Computed values

cleavage of Nb(CH₃)₃Cl₂* into Nb(CH₃)₃Cl* + Cl* on a NbSi₂(10-12) slab terminated by Si and pre-covered by 6.5 CH₃ per nm², 1.53 nm² cell | harmonic transition-state theory on rev-vdW-DF2 (remark: this method missed its lab check on clean surfaces' barriers; the surface itself rearranges; the barrier may be far too high, as the path may not begin at the reactant's lowest pose; the layer rearranges into a higher form than its reference, and a lower one may exist; may include a further rebuilding of the surface; no saddle was found on the path; may be too fast, as any rise to the separated fragments isn't counted) | log₁₀ of the forward rate constant kf (s⁻¹) at 200 °C -10.0 | log₁₀ of the forward rate constant kf (s⁻¹) at 300 °C -6.6 | log₁₀ of the forward rate constant kf (s⁻¹) at 400 °C -4.3
the reaction Al(C2H5)2(Cp)* → Al(C2H5)2* + (Cp)* on Al/Cu-terminated η2-CuAl(001) (axes b < c < a) | harmonic transition-state theory on rev-vdW-DF2 (remark: this method missed its lab check on barriers; an adsorbate's ring lies on the surface, and has nearly left its metal) | log₁₀ of the forward rate constant kf (s⁻¹) at 200 °C 10.7 | log₁₀ of the forward rate constant kf (s⁻¹) at 300 °C 11.2 | log₁₀ of the forward rate constant kf (s⁻¹) at 400 °C 11.6
SiH₃N(CH₃)₂* → SiH₂N(CH₃)₂* + H* on Si-terminated C54-TiSi₂(111) with 10.3 Cl/nm² preadsorbed, 1.36 nm² cell | harmonic transition-state theory on r2SCAN+rVV10//rev-vdW-DF2 (remark: the same calculation in rev-vdW-DF2 missed its lab check on clean surfaces' barriers; the surface itself rearranges; the layer rearranges into a lower form than its reference; it may split as it lands; the layer has a lower arrangement that the search missed; counts from the reactant's rearranged layer; the top may be too high, as its layer is in a higher form than the reactant's; may include a further rebuilding of the surface; may be too fast, as any rise to the separated fragments isn't counted) | log₁₀ of the forward rate constant kf (s⁻¹) at 200 °C -3.5 | log₁₀ of the forward rate constant kf (s⁻¹) at 300 °C -0.7 | log₁₀ of the forward rate constant kf (s⁻¹) at 400 °C 1.3
the reaction MoH2(EtCp)2* → MoH2(cyclo[C(CH2CH2)CHCHCHCH])(EtCp)* + H* on Mo(110) precovered with 9.1 O per nm², 1.75 nm² cell | harmonic transition-state theory on rev-vdW-DF2 (remark: this method missed its lab check on clean surfaces' barriers; an adsorbate's ring lies on the surface, and has nearly left its metal; may be too fast, as any rise to the separated fragments isn't counted) | log₁₀ of the forward rate constant kf (s⁻¹) at 200 °C 1.8 | log₁₀ of the forward rate constant kf (s⁻¹) at 300 °C 3.5 | log₁₀ of the forward rate constant kf (s⁻¹) at 400 °C 4.7
Ir(acac)3* → Ir(acac)2* + acac* step on iridium (111) bearing 3.7 adsorbed NH per nm², 1.61 nm² cell, acac: acetylacetonate | harmonic transition-state theory on optB88-vdW//rev-vdW-DF2 (remark: the same calculation in rev-vdW-DF2 missed its lab check on clean surfaces' barriers; the layer has a lower arrangement that the search missed; the search may have missed a lower arrangement of the layer; may be too fast, as any rise to the separated fragments isn't counted) | log₁₀ of the forward rate constant kf (s⁻¹) at 200 °C -2.2 | log₁₀ of the forward rate constant kf (s⁻¹) at 300 °C 0.6 | log₁₀ of the forward rate constant kf (s⁻¹) at 400 °C 2.5
dissociation of SiHCl₃* into SiCl₃* and H* on the Si-terminated NiSi₂(111) surface precovered with 15.6 Si atoms/nm², 1.15 nm² cell | harmonic transition-state theory on r2SCAN+rVV10//rev-vdW-DF2 (remark: the same calculation in rev-vdW-DF2 missed its lab check on clean surfaces' barriers; may be too fast, as any rise to the separated fragments isn't counted) | log₁₀ of the forward rate constant kf (s⁻¹) at 200 °C 4.6 | log₁₀ of the forward rate constant kf (s⁻¹) at 300 °C 5.9 | log₁₀ of the forward rate constant kf (s⁻¹) at 400 °C 6.8 | log10 of the probability of reaction per surface impingement from the gas at 300 °C -7.2
reaction N₂O* → N₂* + O* on Ru(0001) precovered with 1.3 DMBD per nm², 1.59 nm² cell, dmbd: 2,3-dimethylbutadiene | harmonic transition-state theory on r2SCAN+rVV10//rev-vdW-DF2 (remark: the same calculation in rev-vdW-DF2 missed its lab check on clean surfaces' barriers) | log₁₀ of the forward rate constant kf (s⁻¹) at 200 °C 11.4 | log₁₀ of the forward rate constant kf (s⁻¹) at 300 °C 11.7 | log₁₀ of the forward rate constant kf (s⁻¹) at 400 °C 12.0 | base-10 logarithm of the per-site reverse rate constant in s⁻¹ at 300 °C and unit coverages -15.2 | log10 γ (reaction probability per gas-phase collision with the surface, no blocking by the layer, 300 °C) 0.0
the reaction Ni(iPr-amd)2* + H* → Ni(iPr-amd)* + HiPr-amd* on Ni/Si-terminated NiSi(010) (axes b < a < c), HiPr-amd: N,N'-diisopropylacetamidine, iPr-amd: N,N'-diisopropylacetamidinate | harmonic transition-state theory on rev-vdW-DF2 (remark: this method missed its lab check on barriers; the surface itself rearranges; the barrier may be far too high, as the path may not begin at the reactant's lowest pose; only an estimate, as no saddle converged) | common logarithm of the rate constant of the forward reaction in s⁻¹ per site, at 200 °C and unit coverages 0.8 | common logarithm of the rate constant of the forward reaction in s⁻¹ per site, at 300 °C and unit coverages 2.9 | common logarithm of the rate constant of the forward reaction in s⁻¹ per site, at 400 °C and unit coverages 4.4
the reaction Rh(acac)(cod)* → Rh(acac)* + cod* on Rh(211) precovered with 4.5 Si per nm², 1.78 nm² cell, acac: acetylacetonate, cod: 1,5-cyclooctadiene | harmonic transition-state theory on rev-vdW-DF2 (remark: this method missed its lab check on clean surfaces' barriers; DFT didn't follow the whole path; may be too fast, as any rise to the separated fragments isn't counted) | log₁₀ of the forward rate constant kf (s⁻¹) at 200 °C 3.4 | log₁₀ of the forward rate constant kf (s⁻¹) at 300 °C 5.3 | log₁₀ of the forward rate constant kf (s⁻¹) at 400 °C 6.6 | log10 of the probability of reaction per surface impingement from the gas at 300 °C 0.0
Hf(NH)Br₃* + H* → Hf(NH)Br₂* + HBr* on HfN(100) (Hf/N termination) | harmonic transition-state theory on RPBE//rev-vdW-DF2 (remark: close to its periodic image, so may depend on the cell's size; freeing the products takes more than this barrier; the path's real top is probably higher; probably too high; only an estimate, as no saddle converged; a reactant or product has no intact minimum) | common logarithm of the rate constant of the forward reaction in s⁻¹ per site, at 200 °C and unit coverages -17.1 | common logarithm of the rate constant of the forward reaction in s⁻¹ per site, at 300 °C and unit coverages -11.6 | common logarithm of the rate constant of the forward reaction in s⁻¹ per site, at 400 °C and unit coverages -7.6
adsorbed SiF₃N(CH₃)₂ splitting into adsorbed N(CH₃)₂ and SiF₃ on tetragonal MoSi₂(110) with Mo/Si termination | harmonic transition-state theory on RPBE//rev-vdW-DF2 (remark: DFT didn't follow the whole path; the reactant is unbound in this method, so this means little) | log₁₀ of the forward rate constant kf (s⁻¹) at 200 °C 5.8 | log₁₀ of the forward rate constant kf (s⁻¹) at 300 °C 6.9 | log₁₀ of the forward rate constant kf (s⁻¹) at 400 °C 7.6
cyclo[C(CHCH₂)CCHCHCH]* → cyclo[C(CHCH₂)CCCHCH]* + H* on the Al-terminated (100) surface of NiAl | harmonic transition-state theory on RPBE//rev-vdW-DF2 | log₁₀ of the forward rate constant kf (s⁻¹) at 200 °C 0.9 | log₁₀ of the forward rate constant kf (s⁻¹) at 300 °C 3.1 | log₁₀ of the forward rate constant kf (s⁻¹) at 400 °C 4.6 | base-10 logarithm of the per-site reverse rate constant in s⁻¹ at 300 °C and unit coverages 2.7
the reaction Si2Cl6* → 2 SiCl3* on Si-terminated CoSi2(111) precovered with 8.1 Cl per nm², 1.12 nm² cell | harmonic transition-state theory on optB88-vdW//rev-vdW-DF2 (remark: the same calculation in rev-vdW-DF2 missed its lab check on clean surfaces' barriers; the surface itself rearranges; the barrier may be too high, as the path starts above the reactants' lowest state; the layer rearranges into a higher form than its reference, and a lower one may exist; only an estimate, as no saddle converged; may be too fast, as any rise to the separated fragments isn't counted; further bonds break past the saddle) | log₁₀ of the forward rate constant kf (s⁻¹) at 200 °C -50.7 | log₁₀ of the forward rate constant kf (s⁻¹) at 300 °C -39.8 | log₁₀ of the forward rate constant kf (s⁻¹) at 400 °C -32.1
SiCl₃CH₃* dissociation to CH₃* + SiCl₃* on Mo₅Si₃(110)-Si | harmonic transition-state theory on r2SCAN+rVV10//rev-vdW-DF2 (remark: the same calculation in rev-vdW-DF2 missed its lab check on barriers; a lower path, on which other bonds change too, may exist; only an estimate, as no saddle converged) | log₁₀ of the forward rate constant kf (s⁻¹) at 200 °C -3.5 | log₁₀ of the forward rate constant kf (s⁻¹) at 300 °C -0.8 | log₁₀ of the forward rate constant kf (s⁻¹) at 400 °C 1.1 | base-10 logarithm of the per-site reverse rate constant in s⁻¹ at 300 °C and unit coverages -5.1 | log10 of the probability of reaction per surface impingement from the gas at 300 °C -13.3
the reaction Ru(Me-amd)2(CO)2* → Ru(CH3NC(CH3)NCH2)(Me-amd)(CO)2* + H* on Al-terminated RuAl(100) precovered with 1.9 CH3CH(CH2)CH3 per nm², 1.61 nm² cell, Me-amd: N,N'-dimethylacetamidinate | harmonic transition-state theory on r2SCAN+rVV10//rev-vdW-DF2 (remark: the same calculation in rev-vdW-DF2 missed its lab check on clean surfaces' barriers; may be too fast, as any rise to the separated fragments isn't counted) | log₁₀ of the forward rate constant kf (s⁻¹) at 200 °C 1.0 | log₁₀ of the forward rate constant kf (s⁻¹) at 300 °C 3.0 | log₁₀ of the forward rate constant kf (s⁻¹) at 400 °C 4.4
the reaction Al(CH3CH(CH2)CH3)3* → Al(CH3CH(CH2)CH3)2* + CH3CH(CH2)CH3* on Al/Sc-terminated Al3Sc(111) precovered with 15.3 Al per nm², 2.03 nm² cell | harmonic transition-state theory on rev-vdW-DF2 (remark: this method missed its lab check on clean surfaces' barriers; the surface itself rearranges; an adsorbed state may be short-lived; the layer rearranges into a higher form than its reference, and a lower one may exist; no saddle, as the path falls straight to the products; may be too fast, as any rise to the separated fragments isn't counted) | log₁₀ of the forward rate constant kf (s⁻¹) at 200 °C 13.0 | log₁₀ of the forward rate constant kf (s⁻¹) at 300 °C 13.0 | log₁₀ of the forward rate constant kf (s⁻¹) at 400 °C 12.9